First-principles data

SmSiBO5 [P31] by r2SCAN, of the electrons alone, at long wavelengths => index of refraction 1.798, Δn 0.026
NbSbO4 [C2/c] by r2SCAN, of the electrons alone, at long wavelengths => index of refraction 2.459, Δn 0.291 [experiment: NbSbO4 (stibiocolumbite, Pna21): refractive index 2.419 (at 589 nm, middle principal value, natural mineral, may contain Ta)]